Calculated properties

r2SCAN+rVV10 gives the etch step (*O)3SiF + HF(g) + HF(g) → (*O)2SiF2 + *OH + HF(g) (HF breaking the Si-O back bond, with a second HF as the proton's relay) on (101) face of low cristobalite (SiO₂) bearing 4.9 F atoms per nm² (cell area 1.63 nm²) a new Si-F bond length in the product of 1.58 Å and a new O-H bond length in the product of 0.96 Å. r2SCAN+rVV10 predicts that the etch step (*Si)2SiCl2 + HF(g) → (*Si)SiCl2F + *SiH (HF breaking the Si-Si back bond; once the site has reacted with 1 Cl2) on (2×1)-reconstructed Si(100) surface with each dimer atom capped by a single Cl (cell area 1.18 nm²) (remark: includes the strain of a crowded layer) has a new Si-F bond length in the product of 1.59 Å and a new Si-H bond length in the product of 1.48 Å.